Calculated properties

m-HfO2, defect pair of a substitutional Ti impurity at the Hf site and an O vacancy defect, oxygen site having 4 hafnium neighbours, mean distance 2.20 Å, excess of spin-up over spin-down worth 1 μB at charge -1 and 2 μB at charge -2 by HSE (remark: the host also self-traps holes; such values missed their lab check) => spectral width of the emission at T = 0 K (h⁺ capture, initial q = -2) 0.50 eV